Simulation summary

* gaseous CHF2Br, name: bromodifluoromethane: r2SCAN-D4//ωB97X-D3(BJ) (remark: not checked against measurements; not a one-electron transition, so may not be a spectrum's first strong band) VDE of the anionic complex of weakly interacting fragments 3.50 eV
* bare (110) face of RuO$_2$, reaction aniline → NHPh* + H* (by N-H scission), 1.18 nm² supercell: RPBE//r2SCAN+rVV10 (remark: not checked against measurements; its electronic state is in doubt; r2SCAN+rVV10's magnetism here may be an artefact) reaction energy to the adsorbed products, relative to the separated reactants -0.53 eV
* Be-doped rocksalt ZnO with 4.17% of the cation sites substituted, zero stress, one Zn$_{46}$Be$_2$O$_{48}$ special quasirandom structure (SQS): r2SCAN+rVV10 effective coordination number of zinc 5.9, mean bond distance of Zn to its bonded neighbours 2.122 angstrom, effective coordination number of beryllium 3.0, mean bond distance of Be to its bonded neighbours 1.612 angstrom, effective coordination number of oxygen 5.2, mean bond distance of O to its bonded neighbours 2.058 angstrom
* alpha-As$_2$Te$_3$ (space group C2/m, #12), Si substituting for Te (SiTe), at the 4i position with 3 As nearest neighbours at 2.82 Å on average: r2SCAN+rVV10 net atomic charge of Si from Bader analysis, defect charge state 0 0.56 e, net atomic charge of Si from Bader analysis, defect charge state -2 0.58 e
* the aqueous reaction SiF3(CH(SiH3)2) + H2O → SiF3(OH) + SiH3(CH2SiH3), undissociated molecules at 1 mol/L in pure water, no explicit solvent: PBE0-D3(BJ)/SMD//B3LYP-D4 (remark: checked against only a few measurements) reaction Gibbs energy Δ$_r$G at 25 °C -77.7 kJ/mol
* polar orthorhombic HfO$_2$ (space group 29) with cation-site Sr at 3.12% and compensating O vacancies on 1.56% of the O sublattice, ε = +3% (biaxial), (001) film, Hf$_{31}$SrO$_{63}$ SQS supercell, uniform P reversal, spacer and polar layers trading places: r2SCAN+rVV10 (remark: this method missed its lab check; the path passes a structure below both polar states; real films switch at far lower fields) intrinsic switching field from the maximum slope of the energy path, forward 25.4 MV/cm, intrinsic coercive field from max. dE/dP along the path, backward switching 21.1 MV/cm
* hydroxylated monoclinic HfO2(-111), with 2.3 terminal OH and 2.3 bridging OH per nm², C atom (bonded to 2 O and C) of intact adsorbed tBuCOOH, coverage 0.76 per nm²: r2SCAN ΔSCF on r2SCAN+rVV10 geometries (remark: its lab check passed, but had no case like this; at best metastable, as a reacted form is lower; less sure, as electrons probably drifted into a level that the hole pulls down) C 1s XPS binding energy referred to the vacuum level of the surface before adsorption and calibrated to a single measured peak 293.89 eV
* unsupported 8-cation-layer Hf$_{0.5}$Zr$_{0.5}$O$_2$ (011) slab cleaved from the monoclinic P21/c phase, Hf/Zr in alternate layers, double-sided adsorption, 4 H$_2$O per side, cell area 38 Å²: r2SCAN+rVV10 (remark: this method missed its lab check) surface energy per unit area (mean of both faces, relative to the crystal and free H2O at 0 K) -0.53 J m⁻², reaction energy per H$_2$O taken up by the bare film (negative if exothermic) -1.419 eV